DFT results

At the r²SCAN level, Cu₂RhLa₂ (C2/m) shows a 400–700 nm absorption cross section per volume of a sphere in water in the small-particle limit of 16 μm²/μm³ and a 700–1350 nm absorption cross section per volume of a sphere in water in the small-particle limit of 5.7 μm²/μm³.
According to r²SCAN, Zn₅Ni₆Nb (P2/m) has a 400–700 nm absorption cross section per volume of a sphere in water in the small-particle limit of 13 μm²/μm³ and a 700–1350 nm absorption cross section per volume of a sphere in water in the small-particle limit of 4.3 μm²/μm³.
At the r2SCAN+rVV10 level, Bi₃Pt₂Sr₃ (Cmcm) shows a 400–700 nm absorption cross section per volume of a sphere in water in the small-particle limit of 15 μm²/μm³ and a 700–1350 nm absorption cross section per volume of a sphere in water in the small-particle limit of 6.5 μm²/μm³.
According to r²SCAN, NiSrBN (P4/nmm) has a 400–700 nm absorption cross section per volume of a sphere in water in the small-particle limit of 22 μm²/μm³ and a 700–1350 nm absorption cross section per volume of a sphere in water in the small-particle limit of 6.1 μm²/μm³.
At the r²SCAN level, Y₄As₂PS (P2/m) shows a 400–700 nm absorption cross section per volume of a sphere in water in the small-particle limit of 10 μm²/μm³ and a 700–1350 nm absorption cross section per volume of a sphere in water in the small-particle limit of 14 μm²/μm³.
At the r²SCAN level, HfMoAl6 (P4/mmm) shows a 400–700 nm absorption cross section per volume of a sphere in water in the small-particle limit of 7.7 μm²/μm³ and a 700–1350 nm absorption cross section per volume of a sphere in water in the small-particle limit of 2.7 μm²/μm³.
At the r²SCAN level, FePrGe₃ (I4mm) shows a 400–700 nm absorption cross section per volume of a sphere in water in the small-particle limit of 11 μm²/μm³ and a 700–1350 nm absorption cross section per volume of a sphere in water in the small-particle limit of 3.8 μm²/μm³.
According to r²SCAN, CoCaBN (P4/nmm) has a 400–700 nm absorption cross section per volume of a sphere in water in the small-particle limit of 22 μm²/μm³ and a 700–1350 nm absorption cross section per volume of a sphere in water in the small-particle limit of 11 μm²/μm³.
According to r²SCAN, AuCuBaP (P4/nmm) has a 400–700 nm absorption cross section per volume of a sphere in water in the small-particle limit of 21 μm²/μm³ and a 700–1350 nm absorption cross section per volume of a sphere in water in the small-particle limit of 9.4 μm²/μm³.
According to r²SCAN, MoY₃B₇ (Cmcm) has a 400–700 nm absorption cross section per volume of a sphere in water in the small-particle limit of 13 μm²/μm³ and a 700–1350 nm absorption cross section per volume of a sphere in water in the small-particle limit of 6.3 μm²/μm³.
According to r²SCAN, HfSc₃P₄ (Cmmm) has a 400–700 nm absorption cross section per volume of a sphere in water in the small-particle limit of 12 μm²/μm³ and a 700–1350 nm absorption cross section per volume of a sphere in water in the small-particle limit of 9.4 μm²/μm³.
According to r²SCAN, SnAuPd₄ (C2/m) has a 400–700 nm absorption cross section per volume of a sphere in water in the small-particle limit of 21 μm²/μm³ and a 700–1350 nm absorption cross section per volume of a sphere in water in the small-particle limit of 4.8 μm²/μm³.